We ran HSE06 on the Σ83 (735)[11-2] symmetric tilt grain boundary in diamond-cubic Si (remark: not checked against measurements; the cut leaves faces that lie above the crystal's plain ones) and found that its work of separation, W_sep is 2.58 J m⁻².

We ran PBEsol on the (33-65)[1-100] symmetric tilt grain boundary in hcp Ru (remark: not checked against measurements; the work of separation may be too high; may not be converged) and found that its work of separation, W_sep is 5.50 J m⁻².

When the Σ7 (111) twist grain boundary in fcc Au is calculated with PBEsol (remark: not checked against measurements), the work of separation, W_sep is 1.80 J m⁻².

We ran PBEsol on the Σ5 (001) twist grain boundary in rock-salt TiN (remark: not checked against measurements; the cut leaves faces that lie above the crystal's plain ones) and found that its work of separation, W_sep is 1.48 J m⁻².

When the WSi2(110)/F/WSi2(110) contact (C11b leads, 7.1 F atoms/nm²) (sequence from the lowest layer up, close-packed atomic rows parallel to each other) is calculated with r²SCAN (remark: this method missed its lab check; an idealized interface; the parted faces rebuild; a lower structure may exist), the lowest work of separation over all cuts is 1.60 J m⁻².

We ran r²SCAN on the Σ25[11-2](534) STGB in BCC Mo (remark: not checked against measurements) and found that its work of separation, W_sep is 4.58 J m⁻².

We ran RPBE on the Σ99 (557)[1-10] symmetric tilt grain boundary in fcc Rh (remark: not checked against measurements) and found that its work of separation, W_sep is 2.90 J m⁻².

When the bcc Mo(110) / 7.8 C atoms per nm² / fcc Cu(111) junction (listed from the bottom up, matched at 11:14 surface cells, strained by up to 1.7%, each crystal's close-packed rows turned from the last one's by 4°) is calculated with RPBE (remark: the same calculation in r2SCAN missed its lab check; an idealized interface; a lower structure may exist), the lowest work of separation over all cuts is 2.13 J m⁻².

When a junction of one Al-terminated and one Al2-terminated θ-CuAl2(110) electrode separated by a layer of N with an areal density of 8.2 atoms nm⁻² (sequence from the lowest layer up, close-packed atomic rows parallel to each other) is calculated with r²SCAN (remark: this method missed its lab check; an idealized interface; the parted faces rebuild; a lower structure may exist), the lowest work of separation over all cuts is 1.74 J m⁻².

We ran RPBE on the (20-23)[1-210] symmetric tilt grain boundary in AlB2-type TiB2 (remark: not checked against measurements; the cut leaves faces that lie above the crystal's plain ones) and found that its work of separation, W_sep is 4.34 J m⁻².

We ran PBEsol on the symmetric Σ = 67 (972) [-111] tilt boundary in fcc copper (remark: not checked against measurements) and found that its work of separation, W_sep is 3.02 J m⁻².

We ran RPBE on the (431) boundary between twin-related β-Sn grains (remark: not checked against measurements; a lower structure may exist; the work of separation may be too high) and found that its work of separation, W_sep is 0.56 J m⁻².

When the Σ3(55-1)/(117)[1-10] asymmetric tilt GB in diamond cubic Ge is calculated with PBEsol (remark: not checked against measurements; may not be converged; may depend on the cell's size), the work of separation, W_sep is 1.77 J m⁻².

We ran r²SCAN on (11-26)[1-100] STGB in hcp Zr (remark: not checked against measurements; r2SCAN puts another bulk phase lower; a lower structure may exist; the work of separation may be too high; may not be converged; may depend on the cell's size) and found that its work of separation, W_sep is 3.25 J m⁻².

We ran PBEsol on the Σ51 (551)[1-10] symmetric tilt grain boundary in CsCl-type IrAl (remark: not checked against measurements) and found that its work of separation, W_sep is 3.27 J m⁻².

We ran PBEsol on the (112) twin boundary in the monoclinic phase of HfO2 (remark: not checked against measurements; a lower structure may exist) and found that its work of separation, W_sep is 2.07 J m⁻².